According to HSE, hexagonal CmCl3 (0001) in P6_3/m, #176 (slab thickness = 6.2 Å) (remark: doubtful: it includes the strain energy of another functional's geometry) has an E_surf of 0.36 J m⁻².

At the GGA-PBEsol level, rhombohedral NaHS in R3m, #160 shows a volume of 16.6 Å3/atom.

According to r²SCAN, monoclinic InRuO4 (001) in P2/c, #13 (slab thickness = 10.4 Å) (remark: not the ground state) has an E_vac − E_VBM of 5.90 eV.

According to HISS+SOC, the (11-20) surface of Cd2Zn2Se3Te in R3m (8.4 Å film) has a computed electronic band gap of 2.47 eV.

At the DFT-LDA level, orthorhombic Cd2OSe (110) in Cmc2_1, #36 (slab thickness = 10.8 Å) (remark: doubtful: the cells may differ in a second way, such as a distortion that only some of them made, so their differences needn't come from the stated change) shows a computed electronic band gap of 0.63 eV.

According to rVV10, an isolated sheet of orthorhombic SnHfS4 in Pmc2_1, #26 (1L) has a formation enthalpy of -0.95 eV per atom.

According to GGA-PBEsol, tetragonal CuRhMg4 (100) in I422, #97 (slab thickness = 6.3 Å) has a workfunction of 3.42 eV.

According to PET-OMat-S (machine-learned potential), trigonal Fe3Co2Mn in P-3m1, #164 has a volume of 11.2 Å3/atom.

At the rVV10 level, Se_i^0 in trigonal ZrHf4Se6Te4 in P3m1, #156 (relative to the pure elements, supercell of 45 atoms) shows a defect formation enthalpy ΔH_f of 1.45 eV.

At the r²SCAN level, In_Al (site 2 of 2) in D022 Al3Ta (on 1 of 27 sublattice sites) shows a cell length a of 3.848 Å, a c lattice constant of 8.549 Å, an average bond length at the dopant site (12 nearest neighbors) of 2.872 Å and a change in average atomic volume of 1.147 %.

According to r2SCAN+D3(BJ)+SOC, tetragonal AgNbHf2 (110) in P4/mmm, #123 (slab thickness = 7.1 Å) has a workfunction of 4.23 eV.

At the GGA-PBEsol level, monoclinic Ni2Fe2Zr7HfAs4 in Cm, #8 shows a N(E) within ~0.4 eV of E_F of 0.796 states/eV per atom and a ΔE_mix vs. Pm Zr4FeNiAs2 and Pm Hf4FeNiAs2 of -4.085 meV per atom.

At the GGA-PBEsol level, tetragonal AuNiBaP (100) in P4/nmm, #129 (slab thickness = 3.9 Å) shows an electron affinity χ of 4.33 eV.

At the r²SCAN level, monoclinic ZrPbO3 (100) in P2_1/c, #14 (slab thickness = 13.9 Å) shows an E_surf of 0.46 J m⁻².

At the WC level, monoclinic Cu7Ag2 in C2/m, #12 shows a N(E) within ~0.4 eV of E_F of 0.291 states/eV per atom.

According to WC, In3Al2P4As in C2 (remark: doubtful: it includes the strain energy of another functional's geometry) has a formation enthalpy of -0.36 eV per atom.

According to HSE, Zn_Al (10-fold site) in monoclinic Al8Fe4La in C2/m, #12 (on 1 of 16 sublattice sites) has a N(E) within ~0.4 eV of E_F of 0.286 states/eV per atom, a spin polarization near E_F of -18.31 %, a total spin moment m_s of the cell of 20.64 μB and a largest single-site spin moment (m_max) of 2.865 μB.

At the TASK level, ErH3O3 in P63/m (remark: not the ground state) shows a net spin moment of 0.43 Bohr magnetons per atom.

According to PET-OMat-S (machine-learned potential), Fe4CoPdNi2 in I4mm has a formation enthalpy of -0.02 eV per atom.

At the PET-MAD-S 1.6 (machine-learned potential) level, tetragonal Bi2CuTi4 (101) in I4/mcm, #140 (slab thickness = 8.7 Å) shows an E_surf of 1.48 J m⁻².

At the r²SCAN level, Li_i^0 in orthorhombic Zr3Ge3N8 in Imm2, #44 (relative to the pure elements, supercell of 28 atoms) shows a defect formation enthalpy ΔH_f of -0.67 eV.

According to PBEsol+DMFT, rhombohedral SnNiSb (0001) in R-3m, #166 (slab thickness = 7.0 Å) has a computed electronic band gap of 0.00 eV.

At the HISS level, tetragonal Pd4Pt2TiZr in P4/mmm, #123 shows a computed electronic band gap of 0.00 eV.

At the GGA-PBEsol level, Mo_Ag^0 in tetragonal AgMo7 in P4/mmm, #123 (simulation box of 32 atoms) shows a N(E) within ~0.4 eV of E_F of 0.768 states/eV per atom.

According to r2SCAN+D3(BJ), monoclinic ordered HfSe0.5S1.5 in Pm, #6 has a bulk modulus B of 36 GPa.

At the PET-OMat-S (machine-learned potential) level, monoclinic AgMg5CaSr in Pm, #6 (remark: doubtful: the cell and its end members may not have kept one structure) shows a ΔE_mix vs. Pmm2 SrCaAg6 and Pmm2 SrCaMg6 of -34.33 meV per atom.

According to DFT-LDA, a neutral N interstitial in Li3H3N2 in Pm (32-atom cell) has a total spin moment m_s of the cell of 1 μB and a largest single-site spin moment (m_max) of 0.441 μB.

At the HSE level, a (010)-cut slab of Ru2WV3 (t_film ≈ 13 Å, surface ∥ parent {110}_cubic, outermost Ru → Mn) shows a workfunction of 4.91 eV.

According to r²SCAN, L12 Rh3Ti (111) (slab thickness = 13.2 Å) has an avg. NN distance r_NN of 2.609 Å, a separation of the film's two opposite outermost atomic planes of 10.95 Å and a shortest nearest-neighbor distance of 2.552 Å.

At the r2SCAN+D3(BJ) level, monoclinic Au2Cs3I in C2/c, #15 (remark: doubtful: it includes the strain energy of another functional's geometry) shows a formation enthalpy of -0.81 eV per atom.

At the PET-OMat-S (machine-learned potential) level, tetragonal AgMg2BaSi in I4mm, #107 (remark: without LO-TO splitting) shows a maximum zone-center phonon frequency (no LO-TO splitting) of 254 cm^-1.

According to HSEsol, the (10-10) surface of Ca2LaGa6 in P6/mmm (12.7 Å film) (remark: doubtful: it includes the strain energy of another functional's geometry) has an E_surf of 1.34 J m⁻².